Q: What does r2SCAN give for gallium(III) arsenide in F-43m, No. 216 (pure shear stress on the (111) plane in the [11-2] direction)?
A: The ΔV/V0 at shear strain γ = 42% is -4.6 % and the ΔV/V0 at shear strain γ = 45.5% is -5.5 %.

Task: estimate the LAK on r2SCAN geometries result for an O atom (bonded to 2 In and 2 Zn; 3.97 Å from the defect) at an O vacancy (charge 0; the missing O was bonded to 1 Ga and 2 Zn; nearest metals Ga at 1.6 Å, Zn at 1.7 Å, Zn at 2.1 Å, Zn at 2.9 Å and Ga at 3.0 Å) in amorphous InGaZnO4 of low density (5.24 g/cm³) (remark: such values missed their lab check; a learned potential made the glass; includes a lasting rearrangement of the glass).
Answer: ¹⁷O quadrupolar coupling constant C_Q -1.09 MHz

Q: What does r2SCAN+rVV10 give for SiMe2(NMe2)2 adsorbed on Mo(110), with half a layer of O in threefold hollows (2×1) (molecularly adsorbed at 0.89 per nm²) (remark: not checked against measurements)?
A: The E_slab+ads − E_slab − E_ads,free is -1.19 eV.

Q: What does r2SCAN+rVV10 give for a free-standing (-101) slab of monoclinic (P21/c) ZrO2 with 8 cation layers (oxygen replaced with nitrogen on both faces, 1 × (3 out, 2 in) per face per 35 Å² cell) (remark: not checked against measurements; the k-mesh can miss a band edge)?
A: The E_vac − E_VBM averaged over both surfaces is 6.37 eV, the mean electron affinity of the two faces is 2.58 eV and the theoretical Eg (counting any surface states) is 3.79 eV.

Q: What does r2SCAN-D4//ωB97X-D3(BJ) give for the gas-phase dissociative ionization e⁻ + ZnMeCl → ZnCl⁺ + CH3 + 2 e⁻ (remark: not checked against measurements)?
A: The minimum energy thermochemically required for the reaction at 0 K is 12.14 eV.

Q: What does r2SCAN+rVV10//rev-vdW-DF2 give for splitting of chemisorbed C2H5 into adsorbed CH3CH and a hydrogen adatom on Al-terminated Al3Ti(110) (remark: the same calculation in rev-vdW-DF2 missed its lab check)?
A: The reaction barrier measured from the adsorbed reactant is 1.01 eV.

Task: estimate the r2SCAN+rVV10 result for the reaction O-AlCl2* + OH → O-AlCl(OH)* + Cl (ligand's substitution by a radical; following O-H* + AlCl3 → O-AlCl2* + HCl; the grafted Al is bonded to one O and one OH of the surface) on hydroxylated α-cristobalite SiO2(101) (single silanols, 4.9 OH/nm²) (cell area 1.63 nm²) (remark: an electron probably moves on adsorption; the surface has already gained unpaired spins).
Answer: zero-point energy correction to the activation barrier from the adsorbed state -0.01 eV and ΔZPE of adsorption prior to reaction 0.13 eV

Task: estimate the r2SCAN+rVV10 result for Ca and Si co-doped wurtzite GaN (12.5% and 12.5% of cation sites, respectively) (0 GPa, Ga36Ca6Si6N48 quasirandom supercell, single configuration) (remark: this method missed its lab check).
Answer: ε∞ (E ⊥ c) 5.37 and high-frequency dielectric constant parallel to the c axis 5.46

Q: What does HSE06 on r2SCAN+rVV10 geometries give for nickel-doped Hf0.5Zr0.5O2 in the polar Pca2_1 phase, Ni on 6.25% of cation sites with compensating V_O on 3.12% of O sites (0 GPa, Hf15Zr15Ni2O62 quasirandom supercell, single configuration) (remark: not checked against measurements)?
A: The theoretical Eg (counting any defect levels) is 4.52 eV.

Q: What does r2SCAN give for a manganese-on-gallium substitution (Mn_Ga) in α-gallium(III) oxide in R-3c, No. 167?
A: The number of unpaired electrons in the +3 charge state is 1, the number of unpaired electrons in the +2 charge state is 2, the number of unpaired electrons in the +1 charge state is 3, the number of unpaired electrons in the 0 charge state is 4, the number of unpaired electrons in the -1 charge state is 5 and the on-site magnetic moment of Mn in the +3 charge state, integrated over the PAW sphere is 2.12 Bohr magnetons.

Task: estimate the HSE06 result for a palladium-on-silicon substitution (Pd_Si) in zinc-blende Si0.5Ge0.5 (chemically ordered alloy, most stable configuration at every charge state) (remark: the same atoms are lower as another defect; the spin is unsure; not checked against measurements).
Answer: (+1/0) CTL above the VBM 0.24 eV, linear pressure coefficient of ε(+1/0) − E_VBM -7 meV/GPa and shift per unit pressure of the (+1/0) trap depth measured from the conduction band edge, EC − ET -11 meV/GPa

Task: estimate the B2GP-PLYP-D3(BJ)//ωB97X-D3(BJ) result for the gas-phase dissociative ionization e⁻ + Rh(O2CH)3 → Rh(O2CH)2⁺ + O2CH + 2 e⁻ (remark: not checked against measurements; a ground state's spin is unsure).
Answer: minimum energy thermochemically required for the reaction at 0 K 12.34 eV

Task: estimate the r2SCAN+rVV10 result for the band of the bend of NH bonded to three Ga (12 modes per cell) on NH2/H-terminated GaN(10-10) (one NH2 on each surface Ga, one H on each surface N) (1.0 nm² surface cell) (remark: not checked against measurements).
Answer: IR band intensity per simulation cell (electric field along the surface normal) 1.3 km/mol

Q: What does DD-RSH-CAM give for P on N's site in GaAl7N8 in Cm (an ordered alloy, on the 2a site with 3 Al + 1 Ga neighbours at a mean 1.91 Å)?
A: The shortest P–N bond length, q = +6 is 1.70 Å, the Δr(P) from the lattice site, q = +6 is 1.65 Å, the shortest P–Al bond length, q = +1 is 2.21 Å, the Δr(P) from the lattice site, q = +1 is 0.00 Å, the shortest P–Al bond length, q = 0 is 2.19 Å and the Δr(P) from the lattice site, q = 0 is 0.04 Å.

Task: estimate the HSE06 (partly with r2SCAN force constants) + T-matrix and Boltzmann transport result for a silicon-on-arsenic substitution (Si_As) in cubic aluminum arsenide (1E20 defects/cc, defect charge -1, free-carrier scattering off) (remark: the same calculation in r2SCAN missed its lab check on dopants that give free carriers; the defect's scattering is probably a little low).
Answer: lattice thermal conductivity at 300 K with defect scattering from force-constant changes only 83.6 W/(m·K)

Task: estimate the HSE06 result for an O vacancy with added 2 H near the interface of amorphous Al2O3 on amorphous InGaZnO4 (1.2 Å into the amorphous Al2O3 from interface 1) (remark: one site in one model; the passivant doesn't stay bonded at the defect; its depth differs with its charge; this method missed its lab check).
Answer: isotropic part of the 69Ga hyperfine tensor at the atom with the largest spin, charge state +3 3112.2 MHz

Task: estimate the RPBE + a Boltzmann size-effect model result for Heusler Pd2ScAl in Fm-3m, No. 225 (single-crystalline, specularity parameter p = 0, average over crystal orientations) (remark: not checked against measurements; its bulk resistivity comes from a calculation that missed its lab check; the lattice has imaginary phonons at 295 K in one or more functionals).
Answer: resistivity at 295 K for a film thickness of 5 nm 32.4 μΩ-cm, resistivity at 295 K for a film thickness of 10 nm 26.7 μΩ-cm, resistivity at 295 K for a film thickness of 20 nm 23.9 μΩ-cm and resistivity at 295 K for a film thickness of 50 nm 22.4 μΩ-cm

Task: estimate the rev-vdW-DF2//r2SCAN+rVV10 result for the reaction RuO4 → RuO3* + O* at a full inhibitor layer of benzenethiol (bound by PhSH → C6H5* + S* + ½ H2; 1.9 per nm²) on clean Ru(0001) surface (surface cell area 1.57 nm²) (remark: not checked against measurements).
Answer: saddle-point energy relative to the isolated reactants -2.45 eV and shift of the transition-state energy by the inhibitor, inhibited less uninhibited surface, each at its best site 2.09 eV

Task: estimate the PBEsol on r2SCAN geometries result for an Ir atom inserted into amorphous Pd80Si20 (geometry-optimized from the largest cavities, site average) (remark: not checked against measurements; a learned potential made the glass).
Answer: dissolution energy relative to bulk Ir 1.05 eV

Q: What does r2SCAN+rVV10 give for atomic Cl adsorbed on Si(100)-(2×1), with one F on each dimer atom (coverage 0.85 per nm²) (remark: a bond of the surface opens)?
A: The E_vac(after adsorption) − E_vac(before adsorption) is -0.13 eV and the absolute Hirshfeld spin moment of the adsorbate is 0.09 Bohr magnetons.

Task: estimate the transition-state theory on ωB97M-V//PBE0-D3(BJ) result for the gas-phase reaction SeH(SH) → Se + H2S (remark: not checked against measurements; the saddle lies below the separated products; the products need a change of spin).
Answer: common logarithm of the unimolecular rate coefficient in the high-pressure limit (s⁻¹), 200 °C -5.0, common logarithm of the unimolecular rate coefficient in the high-pressure limit (s⁻¹), 300 °C -1.9 and common logarithm of the unimolecular rate coefficient in the high-pressure limit (s⁻¹), 400 °C 0.4

Task: estimate the RPBE//rev-vdW-DF2 result for F/NiSi(010) (atomic adlayer, Ni/Si-terminated surface, b < a < c) (supercell area of 1.16 nm²) (remark: not checked against measurements).
Answer: E_form per adsorbate (mean, 0.9 nm⁻², F2(g) reference) -4.01 eV, E_form per adsorbate (mean, 3.5 nm⁻², F2(g) reference) -3.99 eV and E_form per adsorbate (mean, 6.9 nm⁻², F2(g) reference) -3.95 eV

Q: What does HSE06 (partly with r2SCAN force constants) + T-matrix and Boltzmann transport give for interstitial Ni in BN in F-43m (neutral) (remark: the same calculation in r2SCAN missed its lab check)?
A: The n_defect for a 10% reduction in κL at 300 K is 1.8e+18 cm^-3 and the n_defect for a 50% reduction in κL at 300 K is 2.7e+19 cm^-3.

Q: What does RPBE on rescaled rev-vdW-DF2 geometries give for an interstitial C atom beneath the NbSi2(10-12) surface with Si termination (1.0 carbon atoms per nm², in the most stable of the sites lying up to 2.15 Å under the surface) (remark: the same calculation in rev-vdW-DF2 missed its lab check on pure metals; a host atom moved far off its site)?
A: The absorption energy (C referenced to gas-phase CH4 − 2 H2, negative = exothermic) is 2.80 eV and the ΔE relative to on-surface C is 0.59 eV.

Q: What does ωB97X-D3(BJ) give for gaseous PtMe3 (name: trimethylplatinum)?
A: The center-to-ligand d_min(Pt–C) is 1.987 Å, the longest centre–ligand distance r_max(Pt–C) is 2.059 Å, the minimum bond angle θ(C–Pt–C) is 96 deg and the largest C–Pt–C bond angle is 144 deg.

Q: What does r2SCAN+rVV10 give for a pseudomorphic Ru film on fcc Co(110) (1 ML thick)?
A: The Φ is 4.65 eV, the shortest interfacial bond length to substrate Co is 2.52 Å, the first-layer Bader charge per atom is -0.16 e, the magnitude of the topmost atomic layer's Hirshfeld magnetic moment per atom (spin only) is 1.05 Bohr magnetons and the top-layer εd relative to EF is -1.51 eV.

Q: What does RPBE ΔSCF on r2SCAN+rVV10 geometries give for a C atom (bonded to H and 2 C, and to 2 W of the surface; C-C 1.48 to 1.52 Å, C-surface W 2.29 to 2.49 Å) of intact adsorbed RuCp2 on clean W(110) surface (surface concentration Γ = 0.88 nm⁻²) (remark: not checked against measurements; partly dissociated, with a bond stretched by over 18%)?
A: The ΔBE(C 1s) vs. C bonded to H, 2 C and Ru in RuCp2(g) after adding Φ of the adsorbate-free surface is -0.43 eV.

Q: What does r2SCAN+rVV10 give for a coherent rutile TiO2/SnO2 multilayer with periodic (100) stacking (bilayer period of 3 + 1 cation planes, mechanically free, symmetry P2) (remark: not checked against measurements)?
A: The average distance from Ti to its bonded neighbors is 1.961 Å, the minimum bond length around Ti is 1.919 Å, the ECoN(Ti) is 6, the maximum Ti displacement from the ideal position is 0.08 Å, the average distance from Sn to its bonded neighbors is 2.040 Å and the minimum bond length around Sn is 2.025 Å.

Q: What does r2SCAN give for a boron–fluorine defect pair (B_Ge–F_i) in diamond-cubic germanium in Fd-3m, No. 227 (at the measured lattice, charge 0, atom: Ge with 1 F at 1.97 Å and 3 Ge at 2.42 to 2.43 Å, 2.0 Å from the defect)?
A: The net Bader charge on Ge in the ground state is 0.36 e and the Bader charge difference Δq of Ge (defective minus pristine crystal) is 0.36 e.

Task: estimate the r2SCAN+rVV10 result for the reaction Si-H + HCl → Si-Cl + H2 of one molecule with one Si-H bond in a-SiCN:H with 39 at.% H (modeled as Si36N22C28H54) (scission of one typical 1.49 Å bond, first shell of attacked Si: 1 H + 2 N + 1 C, of departing H: 1 Si) (remark: the glass is a bond-switching model).
Answer: theoretical HOMO–LUMO gap at Γ of the initial molecule-free cell 4.08 eV, theoretical band gap Eg of the simulation cell (Γ point, pre-reactive complex) 4.07 eV, theoretical electronic gap of the cell at k = 0 in the transition state (TS) 3.07 eV and theoretical product-state energy gap of the cell at the Gamma point 4.08 eV

Q: What does optB88-vdW//r2SCAN+rVV10 give for the reaction HfCpCl3 → Hf(C5H5)Cl2* + Cl* (HfCpCl3 = trichloro(cyclopentadienyl)hafnium) on clean Pt(111) surface (surface cell area 1.07 nm²) (remark: not checked against measurements; its electronic state is in doubt)?
A: The ΔEr for forming the adsorbed products from the non-interacting reactants is -1.58 eV.

Q: What does r2SCAN+rVV10 give for the reaction Ru(tmm)(CO)3 → RuC7H6O3(NH2)* (in which the surface's Si-N bond parts, with what it took from the surface in brackets; Ru(tmm)(CO)3 = tricarbonyl(trimethylenemethane)ruthenium) on NH2/NH-terminated amorphous Si3N4 (4.3 NH2/nm², 4.3 NH/nm²) (surface cell area 1.16 nm²) (remark: not checked against measurements; its edge-sharing tetrahedra may be unusually reactive; one patch of a glass that a learned potential made; the slab has a lower form)?
A: The ΔEr for forming the adsorbed products from the non-interacting reactants is -0.61 eV.